Simulation summary

## O-transfer step from adsorbed MoOF to the Mo(110) surface, MoOF* → MoF* + O*
harmonic transition-state theory on rev-vdW-DF2 results
remark: this method missed its lab check on barriers
base-10 logarithm of the forward reaction rate constant in s⁻¹ at 200 °C: 5.5
base-10 logarithm of the forward reaction rate constant in s⁻¹ at 300 °C: 6.8
base-10 logarithm of the forward reaction rate constant in s⁻¹ at 400 °C: 7.6
300 °C reverse rate constant per site at unit coverages, log10(k/s⁻¹): 5.6

## the reaction SiHCl* → SiH* + Cl* on Si-terminated tetragonal WSi2(112)
harmonic transition-state theory on r²SCAN+rVV10//rev-vdW-DF2 results
remark: the same calculation in rev-vdW-DF2 missed its lab check on barriers
base-10 logarithm of the forward reaction rate constant in s⁻¹ at 200 °C: 9.3
base-10 logarithm of the forward reaction rate constant in s⁻¹ at 300 °C: 9.8
base-10 logarithm of the forward reaction rate constant in s⁻¹ at 400 °C: 10.2

## elementary step CoH(PF₃)₂* + * → Co(PF₃)₂* + H* on CoSi₂(111) with Si termination
harmonic transition-state theory on r²SCAN+rVV10//rev-vdW-DF2 results
remark: the same calculation in rev-vdW-DF2 missed its lab check on barriers
base-10 logarithm of the forward reaction rate constant in s⁻¹ at 200 °C: 12.1
base-10 logarithm of the forward reaction rate constant in s⁻¹ at 300 °C: 12.3
base-10 logarithm of the forward reaction rate constant in s⁻¹ at 400 °C: 12.4
300 °C reverse rate constant per site at unit coverages, log10(k/s⁻¹): 9.4

## reaction Ir(EtCp)* → Ir(cyclo[C(CHCH3)CHCHCHCH])* + H* on Ir(111)
harmonic transition-state theory on r²SCAN+rVV10//rev-vdW-DF2 results
remark: the same calculation in rev-vdW-DF2 missed its lab check on barriers
base-10 logarithm of the forward reaction rate constant in s⁻¹ at 200 °C: 5.3
base-10 logarithm of the forward reaction rate constant in s⁻¹ at 300 °C: 6.6
base-10 logarithm of the forward reaction rate constant in s⁻¹ at 400 °C: 7.5
300 °C reverse rate constant per site at unit coverages, log10(k/s⁻¹): 6.7

## the reaction CHCHCHCHC* → CCHCHCHC* + H* on Ru(10-11)
harmonic transition-state theory on rev-vdW-DF2 results
remark: this method missed its lab check on barriers
base-10 logarithm of the forward reaction rate constant in s⁻¹ at 200 °C: 10.2
base-10 logarithm of the forward reaction rate constant in s⁻¹ at 300 °C: 10.8
base-10 logarithm of the forward reaction rate constant in s⁻¹ at 400 °C: 11.3
300 °C reverse rate constant per site at unit coverages, log10(k/s⁻¹): 7.3

## the reaction Zr(CH3NCH2)* → Zr* + CH3NCH2* on Si-terminated ZrSi2(021) (axes c < a < b)
harmonic transition-state theory on RPBE//rev-vdW-DF2 results
base-10 logarithm of the forward reaction rate constant in s⁻¹ at 200 °C: -3.8
base-10 logarithm of the forward reaction rate constant in s⁻¹ at 300 °C: -1.0
base-10 logarithm of the forward reaction rate constant in s⁻¹ at 400 °C: 1.0
300 °C reverse rate constant per site at unit coverages, log10(k/s⁻¹): 4.9

## elementary step CHNH* + * → HCN* + H* on Mo₅Si₃(110) with Si termination
harmonic transition-state theory on r²SCAN+rVV10//rev-vdW-DF2 results
remark: the same calculation in rev-vdW-DF2 missed its lab check on barriers
base-10 logarithm of the forward reaction rate constant in s⁻¹ at 200 °C: 0.1
base-10 logarithm of the forward reaction rate constant in s⁻¹ at 300 °C: 2.5
base-10 logarithm of the forward reaction rate constant in s⁻¹ at 400 °C: 4.1
300 °C reverse rate constant per site at unit coverages, log10(k/s⁻¹): 1.9

## reaction AlH2(Me-amd)* → AlH(Me-amd)* + H* on Rh(111), Me-amd: N,N'-dimethylacetamidinate
harmonic transition-state theory on r²SCAN+rVV10//rev-vdW-DF2 results
remark: the same calculation in rev-vdW-DF2 missed its lab check on barriers; a bond is so stretched that an adsorbate may be little more than its pieces; the path may not begin at the reactant's pose; no saddle was found on the path; the slab's lower magnetic state isn't used
base-10 logarithm of the forward reaction rate constant in s⁻¹ at 200 °C: 13.0
base-10 logarithm of the forward reaction rate constant in s⁻¹ at 300 °C: 13.1
base-10 logarithm of the forward reaction rate constant in s⁻¹ at 400 °C: 13.1